Computed values

BiSrLi in Pnma, #62 | r²SCAN | lattice constant a: 8.194 Å | lattice constant b: 4.916 Å | lattice constant c: 8.649 Å
ordered Hf0.25Zr0.25Ti0.5Si2 in Pmm2, #25 | r²SCAN | lattice constant a: 3.602 Å | lattice constant b: 3.615 Å | lattice constant c: 14.11 Å